DFT results

[DFT (r2SCAN)] diffusion of the pair of substitutional P and a vacancy on Al sites along the (211) twin boundary in θ-CuAl2 (remark: not checked against measurements): E_seg relative to the same defect in bulk CuAl2 (negative = bound) = -0.65 eV
[RPBE] diffusion of the interstitial H along the coincidence interface of Al-terminated θ-CuAl2(001) with O-terminated α-quartz SiO2(0001), matched at 3:5 surface cells, rotated by 15°, SiO2 strained by 3.5% and -0.4% (remark: the same calculation in r2SCAN missed its lab check; an idealized interface): E_seg relative to the same defect in bulk CuAl2 (negative = bound) = -0.62 eV
[DFT (r2SCAN)] diffusion of the interstitial N along the coincidence interface of Al-terminated θ-CuAl2(001) with TiN(001), matched at 1:4 surface cells, rotated by 0°, TiN strained by 0.3% and 0.3% (remark: this method missed its lab check; an idealized interface): E_seg relative to the same defect in bulk CuAl2 (negative = bound) = 0.03 eV